## wurtzite GaN (P63mc), Ru on Ga's site, charge -1, spin 2, about Cs symmetry, nucleus: Ga with 4 N at 1.91 to 1.96 Å, 3.22 Å from the atom with the most spin, mean of 4 alike
PBEsol on HSE06 geometries results
remark: the ground state is unsure; the isotropic part lacks core polarization
⁶⁹Ga isotropic hyperfine coupling: 18.1 MHz
anisotropic part (A∥ − a_iso)/2 of the ⁶⁹Ga hyperfine interaction: 1.07 MHz

## β-gallium sesquioxide, Mg_Ga-Fe_Ga complex, charge 0, spin 2, on the Ga site with 6 O at a mean 2.00 Å and the Ga site with 6 O at a mean 2.00 Å, about C1 symmetry, nucleus: Ga with 6 O at 1.92 to 2.11 Å, 3.06 Å from the atom with the most spin
DD-PBE0 on HSE06 geometries results
remark: the isotropic part lacks core polarization
⁶⁹Ga isotropic hyperfine coupling: 9.02 MHz
anisotropic part (A∥ − a_iso)/2 of the ⁶⁹Ga hyperfine interaction: 0.89 MHz